alpha-quartz SiO2 [P3221], C on O's site next to Ge on Si's site, charge -1, spin 1/2, about C1 symmetry, nucleus: O with 1 Si at 1.60 Å and 1 Ge at 1.78 Å, 2.93 Å from the atom with the most spin by PBEsol on HSE06 geometries → Fermi contact hyperfine coupling a_iso of ¹⁷O -2.46 MHz, anisotropic ¹⁷O hyperfine coupling constant b (A∥ = a + 2b) -2.79 MHz, CQ(¹⁷O) -5.16 MHz, site spin magnetisation (Voronoi-cell integration) 0.015 electrons
polar orthorhombic HfO2 [Pca2_1, no. 29], C-on-O substitution, charge +1, spin 1/2, on the O site with 4 Hf at a mean 2.18 Å, about C1 symmetry, nucleus: O with 4 Hf at 2.14 to 2.22 Å, 2.78 Å from the atom with the most spin by PBEsol on HSE06 geometries (remark: the electron may be partly the host's own) → Fermi contact hyperfine coupling a_iso of ¹⁷O -6.90 MHz, anisotropic ¹⁷O hyperfine coupling constant b (A∥ = a + 2b) -2.97 MHz, CQ(¹⁷O) -1.19 MHz, site spin magnetisation (Voronoi-cell integration) 0.020 electrons
α-Al2O3 [R-3c, no. 167], N at an interstitial site, charge +1, spin 1, about C1 symmetry, nucleus: O with 1 N at 1.26 Å and 2 Al at 1.86 to 2.16 Å, 1.26 Å from the atom with the most spin by HSE06 (remark: a lower, rearranged state exists; the ground state is unsure) → Fermi contact hyperfine coupling a_iso of ¹⁷O -25.1 MHz, anisotropic ¹⁷O hyperfine coupling constant b (A∥ = a + 2b) 26.6 MHz, CQ(¹⁷O) -6.48 MHz, η 0.25, site spin magnetisation (Voronoi-cell integration) 0.552 electrons, s-projected spin magnetization within the atom's PAW sphere 0.009 electrons